| crystal | symmetry | system | theory | remark | dissolution energy of Al, referenced to bulk Al [eV] |
|---|---|---|---|---|---|
| RhSi | Pnma, No. 62 | interstitial Al atom (Al$_{i}$) | optB86b-vdW on r²SCAN geometries | not checked against measurements; it pushes an atom of Si off its site | 1.89 |